{"compound": "clean (111) surface of Ir", "system": "reaction Hf(NMe2)4 → Hf(NMe2)3* + NMe2* (dissociative adsorption), 1.02 nm² cell", "method": "r2SCAN+rVV10", "remark": "crowded by its periodic images; the saddle covers only a later part of the step", "Bader charge of the reacting Ir atom at the transition state [e]": 0.21, "Bader charge of the reacting Hf atom at the transition state [e]": 2.25, "Bader charge of the reacting N atom at the transition state [e]": -1.03}